First-principles data

Formula	System	Method	Remark	Binding energy of F relative to interstitial F at 4.8 Å into the amorphous SiO2, positive for bound, EF at the a-HfO2 VBM [eV]	Binding energy relative to interstitial F 4.8 Å into amorphous SiO2, bound positive, midgap Fermi level of amorphous HfO2 [eV]	Energy to release F to an interstitial site 4.8 Å into amorphous SiO2, Fermi level at the CBM of amorphous HfO2 [eV]
an O vacancy with added F near the interface of amorphous HfO2 on amorphous SiO2	1.5 Å into the amorphous SiO2 from interface 1	DFT (r2SCAN)	one site in one model; not checked against measurements	3.47	3.47	0.29